hexagonal yttrium oxycyanamide (Y2O2(CN2)) (space group P63/mmc) by r2SCAN meta-GGA → atomic volume 13.9 Å³ per atom
tetragonal silver aluminum telluride (AgAlTe2) (space group I-42d) by r2SCAN meta-GGA → temperature coefficient of the valence band edge at 300 K (fixed lattice) 0.01 meV/K, fixed-lattice zero-point renormalisation of the valence band edge 17 meV, valence band edge shift at 300 K (fixed lattice) 13 meV
orthorhombic Al1 Ca2 S5 Sc1 (space group Cmc21), T/K = 600 by r2SCAN meta-GGA → median group speed of heat-carrying modes in the direction of best heat conduction 1.8 km s⁻¹, median relaxation time of heat-carrying phonons along the highest-κ direction 0.98 ps
trigonal K1.5Na0.5CrO4 by r2SCAN meta-GGA → E_hull 0.0 meV per atom, energy of cohesion 4.52 eV/atom, mass density 2.82 g/cm3; vs experiment: density 2.767 g/cm³ (hexagonal)